adsorbed niobium cluster of 2 atoms on clean monoclinic HfO2(-111), most stable cluster geometry obtained, surface reaction not included | r2SCAN+rVV10 (remark: this method missed its lab check; rests on an intact structure that is metastable against reacting with the surface) | Eb/n relative to isolated adatoms (positive = attractive) 1.25 eV | energy required to detach a single atom from the cluster onto the bare surface as an isolated adatom 2.51 eV
free-standing ZrO2 slab (parent phase: monoclinic P21/c, orientation: (001), cation layers: 6), 2×1 cell with bare faces: 1 Al substituted for Zr, 1 H_i, 54 Å² cell, dopant layer = outermost cation layer | r2SCAN+rVV10 (remark: not checked against measurements; includes a lasting rearrangement of the host; the k-mesh can miss a band edge) | ionization potential (IP) at the face nearest the dopants 7.05 eV | E_vac − E_VBM at the far surface 7.67 eV | electron affinity (E_vac − EC), near-dopant face 3.20 eV | electron affinity of the far surface 3.82 eV | theoretical electronic band gap (counting any surface states) 3.9 eV
SiC in P63mc, Si on C's site at the C core of the basal 90° Shockley partial, 4H polytype, Burgers vector 1/3⟨1-100⟩, line along ⟨11-20⟩, glide plane (0001), core structure: glide set, with the single-period reconstruction, one defect per 12.3 Å of line | r2SCAN meta-GGA | nearest-neighbor distance of Si at the dislocation core, charge state 0 1.88 Å | q_Löwdin(Si) at the dislocation core, defect charge q = 0 0.19 e | distance of the lowest-energy site from the dislocation core centre, charge state 0 0.6 Å | percentage excess in Voronoi volume, in the pristine core, at its preferred site in charge state 0 -7.6 %
AP-stacked bilayer MgI2 along the sliding path from AbC AcB to AbC BaC, stacking listed bottom to top, anions in uppercase | rev-vdW-DF2 (remark: the same calculation in r2SCAN+rVV10 missed its lab check; sensitive to the choice of valence shells) | width of a shear domain wall in the Frenkel–Kontorova model 3.24 nm